non-polar Pbcn phase of HfO2, epitaxial constraint: polar phase (001), biaxial strain -1%, orientation chosen by lowest energy for this phase; HSE06 on r2SCAN+rVV10 geometries (remark: not checked against measurements); top of the occupied states relative to that of the polar orthorhombic Pca2_1 film, anion-aligned -0.41 eV; anion-aligned conduction band edge, with the polar Pca21 film's conduction band edge as zero 0.02 eV
HfO2 + 6.25 at.% Ti (cation basis), orthorhombic Pbca, antipolar, epitaxially strained to the (001) plane of the polar phase at -2% biaxial strain, in its own lowest-energy orientation, single Hf30Ti2O64 SQS; HSE06 on r2SCAN+rVV10 geometries (remark: not checked against measurements); top of the occupied states relative to that of the polar orthorhombic Pca2_1 film, anion-aligned -0.18 eV; anion-aligned conduction band edge, with the polar Pca21 film's conduction band edge as zero -0.19 eV
tetragonal (P42/nmc) Hf0.5Zr0.5O2 with Ca on 3.12% of the cation sites and compensating vacancies on 1.56% of the O sites, clamped to the polar phase's (111) plane at +1% biaxial strain, in its own lowest orientation, one quasi-random Zr16Hf15CaO63 cell; HSE06 on r2SCAN+rVV10 geometries (remark: not checked against measurements); top of the occupied states relative to that of the polar orthorhombic Pca2_1 film, anion-aligned -0.10 eV; anion-aligned conduction band edge, with the polar Pca21 film's conduction band edge as zero 0.46 eV
polar orthorhombic (Pca21) Hf0.5Zr0.5O2 with Ti on 6.25% of the cation sites, clamped to the polar phase's (001) plane at +3% biaxial strain, in its own lowest orientation, one quasi-random Hf15Zr15Ti2O64 cell; HSE06 on r2SCAN+rVV10 geometries (remark: not checked against measurements); top of the occupied states relative to that of the polar orthorhombic Pca2_1 film, anion-aligned -0.01 eV; anion-aligned conduction band edge, with the polar Pca21 film's conduction band edge as zero 0.04 eV
tetragonal P42/nmc Hf0.5Zr0.5O2 with Ge substituting 6.25% of the cations, epitaxially strained to the (001) plane of the polar phase at +1% biaxial strain, in its own lowest-energy orientation, single Hf15Zr15Ge2O64 SQS; HSE06 on r2SCAN+rVV10 geometries (remark: not checked against measurements; the tetragonal cell is distorted, and is tetragonal only on average); top of the occupied states relative to that of the polar orthorhombic Pca2_1 film, anion-aligned -0.11 eV; anion-aligned conduction band edge, with the polar Pca21 film's conduction band edge as zero 0.26 eV
antipolar orthorhombic (Pbca) Hf0.5Zr0.5O2 doped with 6.25 cat.% Sc, charge-compensated by oxygen vacancies on 1.56% of the O sites, epitaxially strained to the (001) plane of the polar phase at +2% biaxial strain, in its own lowest-energy orientation, single Hf15Zr15Sc2O63 SQS; HSE06 on r2SCAN+rVV10 geometries (remark: not checked against measurements); top of the occupied states relative to that of the polar orthorhombic Pca2_1 film, anion-aligned -0.09 eV; anion-aligned conduction band edge, with the polar Pca21 film's conduction band edge as zero 0.07 eV
monoclinic (P21/c) Hf0.5Zr0.5O2 with Al on 6.25% of the cation sites and compensating vacancies on 1.56% of the O sites, clamped to the polar phase's (001) plane at -2% biaxial strain, in its own lowest orientation, one quasi-random Hf15Zr15Al2O63 cell; HSE06 on r2SCAN+rVV10 geometries (remark: not checked against measurements); top of the occupied states relative to that of the polar orthorhombic Pca2_1 film, anion-aligned -0.05 eV; anion-aligned conduction band edge, with the polar Pca21 film's conduction band edge as zero 0.04 eV
tetragonal Hf0.5Zr0.5O2 (P42/nmc), epitaxially strained to the (001) plane of the polar phase at -3% biaxial strain, in its own lowest-energy orientation, single Hf16Zr16O64 SQS; HSE06 on r2SCAN+rVV10 geometries (remark: not checked against measurements); top of the occupied states relative to that of the polar orthorhombic Pca2_1 film, anion-aligned -0.12 eV; anion-aligned conduction band edge, with the polar Pca21 film's conduction band edge as zero 0.16 eV
aluminum-doped HfO2, monoclinic P21/c polymorph, 6.25% cation-site substitution, 1.56% of O sites vacant as compensation, epitaxially strained to the (001) plane of the polar phase at -2% biaxial strain, in its own lowest-energy orientation, single Hf30Al2O63 SQS; HSE06 on r2SCAN+rVV10 geometries (remark: not checked against measurements); top of the occupied states relative to that of the polar orthorhombic Pca2_1 film, anion-aligned -0.06 eV; anion-aligned conduction band edge, with the polar Pca21 film's conduction band edge as zero 0.01 eV
calcium-doped HfO2, monoclinic P21/c polymorph, 3.12% cation-site substitution, 1.56% of O sites vacant as compensation, epitaxially strained to the (111) plane of the polar phase at +2% biaxial strain, in its own lowest-energy orientation, single Hf31CaO63 SQS; HSE06 on r2SCAN+rVV10 geometries (remark: not checked against measurements); top of the occupied states relative to that of the polar orthorhombic Pca2_1 film, anion-aligned -0.11 eV; anion-aligned conduction band edge, with the polar Pca21 film's conduction band edge as zero -0.07 eV
Ti-substituted Pca2₁ ZrO2, 6.25% of cation sites, epitaxially strained to the (111) plane of the polar phase at 0% biaxial strain, in its own lowest-energy orientation, single Zr30Ti2O64 SQS; HSE06 on r2SCAN+rVV10 geometries (remark: not checked against measurements); top of the occupied states relative to that of the polar orthorhombic Pca2_1 film, anion-aligned 0.00 eV; anion-aligned conduction band edge, with the polar Pca21 film's conduction band edge as zero 0.00 eV